When a neutral vacancy on the Rh sublattice in orthorhombic RhNiCu<sub>2</sub>Al<sub>4</sub> [Amm2, no. 38] (32 atoms per supercell) is calculated with HSE06 hybrid DFT, the N(E) within ~0.4 eV of E<sub>F</sub> is 0.232 states/eV per atom.

We ran r2SCAN meta-GGA on orthorhombic Nb<sub>2</sub>V<sub>4</sub>MoMn [Cmmm, no. 65] and found that its N(E) within ~0.4 eV of E<sub>F</sub> is 0.997 states/eV per atom and its energy of mixing ΔE<sub>mix</sub> (reference states: Nb<sub>6</sub>MoMn and V<sub>6</sub>MoMn, both in space group Cmmm) is 41.84 meV/atom.

We ran AM05 on Sc2HfIr9 [P4/mmm] and found that its N(E) within ~0.4 eV of E<sub>F</sub> is 0.902 states/eV per atom.

When V substituting for Mo in MoNi2Si3 [Pmc21] (1 in 4) is calculated with DFT-LDA, the N(E) within ~0.4 eV of E<sub>F</sub> is 0.304 states/eV per atom.